## clean Ir(111), surface Ir atom (bonded to 9 Ir, and to Cl of the adsorbate; level with the adsorbate-free surface's top heavy atom; one of 4 alike) beside reacted BCl3 (split into BCl2 (on Ir) and Cl (on Ir)), θ = 0.98 nm⁻²
PBEsol ΔSCF on r²SCAN+rVV10 geometries results
remark: its lab check passed, but had no case like this; other products may be lower
Ir 4f7/2 binding energy (referenced to the Fermi level, calibrated to one measured line): 60.49 eV
Ir 4f7/2 core-level shift with respect to the substrate line: -0.32 eV